* isolated Ne⁰–Ca⁰ atom pair, zero of energy at infinitely separated atoms, lowest electronic state obtained: scalar-relativistic PBE0 (remark: not checked against measurements) pair potential V(r) at r = 2.6 Å 0.237 eV, pair potential V(r) at r = 2.8 Å 0.163 eV, pair potential V(r) at r = 3 Å 0.109 eV, pair potential V(r) at r = 3.25 Å 0.061 eV, pair potential V(r) at r = 3.5 Å 0.031 eV
* an isolated pair of neutral N and Sb atoms, lowest electronic state found, relative to the separate atoms: scalar-relativistic Hartree-Fock (remark: not checked against measurements) pair potential V(r) at r = 1 Å 67.86 eV, pair potential V(r) at r = 1.1 Å 43.33 eV, pair potential V(r) at r = 1.2 Å 26.36 eV, pair potential V(r) at r = 1.3 Å 15.40 eV, pair potential V(r) at r = 1.4 Å 8.621 eV, pair potential V(r) at r = 1.5 Å 4.594 eV
* an isolated pair of neutral O atoms, lowest electronic state found, relative to the separate atoms: scalar-relativistic PBE0 (remark: not checked against measurements) pair potential V(r) at r = 0.07 Å 8410.3 eV, pair potential V(r) at r = 0.1 Å 5021.1 eV, pair potential V(r) at r = 0.125 Å 3523.2 eV, pair potential V(r) at r = 0.15 Å 2581.5 eV, pair potential V(r) at r = 0.2 Å 1524.2 eV, pair potential V(r) at r = 0.25 Å 993.7 eV
* neutral Os atom interacting with a second neutral Os atom in vacuum, zero of energy at infinitely separated atoms, lowest electronic state obtained: scalar-relativistic ωB97M-V (remark: not checked against measurements; lacks spin-orbit coupling, which matters here) pair potential V(r) at r = 1.8 Å 0.419 eV, pair potential V(r) at r = 2 Å -1.529 eV
* an isolated pair of neutral N and Ne atoms, lowest electronic state found, relative to the separate atoms: scalar-relativistic Hartree-Fock (remark: not checked against measurements) pair potential V(r) at r = 1.3 Å 7.501 eV, pair potential V(r) at r = 1.4 Å 6.319 eV, pair potential V(r) at r = 1.5 Å 4.633 eV, pair potential V(r) at r = 1.6 Å 3.226 eV, pair potential V(r) at r = 1.8 Å 1.542 eV, pair potential V(r) at r = 2 Å 0.726 eV
* isolated Co⁰–Cs⁰ atom pair, zero of energy at infinitely separated atoms, lowest electronic state obtained: scalar-relativistic CCSD(T) (remark: not checked against measurements) pair potential V(r) at r = 0.45 Å 3042.5 eV, pair potential V(r) at r = 0.5 Å 2168.7 eV, pair potential V(r) at r = 0.6 Å 1176.0 eV, pair potential V(r) at r = 0.7 Å 692.1 eV, pair potential V(r) at r = 0.8 Å 419.6 eV, pair potential V(r) at r = 0.9 Å 253.0 eV
* an isolated pair of neutral Sr and Ba atoms, lowest electronic state found, relative to the separate atoms: scalar-relativistic r²SCAN (remark: not checked against measurements) pair potential V(r) at r = 0.8 Å 623.2 eV, pair potential V(r) at r = 0.9 Å 404.0 eV, pair potential V(r) at r = 1 Å 273.8 eV, pair potential V(r) at r = 1.1 Å 190.3 eV, pair potential V(r) at r = 1.2 Å 133.9 eV, pair potential V(r) at r = 1.3 Å 95.15 eV
* isolated Na⁰–Cl⁰ atom pair, zero of energy at infinitely separated atoms, lowest electronic state obtained: scalar-relativistic CCSD(T) (remark: not checked against measurements) pair potential V(r) at r = 0.9 Å 68.18 eV, pair potential V(r) at r = 1 Å 46.26 eV, pair potential V(r) at r = 1.1 Å 32.38 eV, pair potential V(r) at r = 1.2 Å 22.79 eV, pair potential V(r) at r = 1.3 Å 15.51 eV, pair potential V(r) at r = 1.4 Å 9.791 eV
* isolated Mo⁰–Sn⁰ atom pair, zero of energy at infinitely separated atoms, lowest electronic state obtained: scalar-relativistic MP2 (remark: not checked against measurements) pair potential V(r) at r = 1.6 Å 20.19 eV, pair potential V(r) at r = 1.8 Å 7.819 eV, pair potential V(r) at r = 2 Å 2.085 eV, pair potential V(r) at r = 2.2 Å 0.246 eV, pair potential V(r) at r = 2.4 Å -0.802 eV
* isolated Rb⁰–Bi⁰ atom pair, zero of energy at infinitely separated atoms, lowest electronic state obtained: scalar-relativistic LDA (remark: not checked against measurements) pair potential V(r) at r = 0.8 Å 714.4 eV, pair potential V(r) at r = 0.9 Å 444.4 eV, pair potential V(r) at r = 1 Å 284.7 eV
* isolated Na⁰–Xe⁰ atom pair, zero of energy at infinitely separated atoms, lowest electronic state obtained: scalar-relativistic r²SCAN (remark: not checked against measurements; the basis may hold a barely bound electron too tightly) pair potential V(r) at r = 0.35 Å 2996.3 eV
* isolated Ni⁰–Tc⁰ atom pair, zero of energy at infinitely separated atoms, lowest electronic state obtained: scalar-relativistic ωB97M-V (remark: not checked against measurements) pair potential V(r) at r = 0.3 Å 7744.3 eV, pair potential V(r) at r = 0.35 Å 5199.7 eV, pair potential V(r) at r = 0.4 Å 3607.9 eV, pair potential V(r) at r = 0.45 Å 2569.3 eV, pair potential V(r) at r = 0.5 Å 1883.7 eV, pair potential V(r) at r = 0.6 Å 1016.9 eV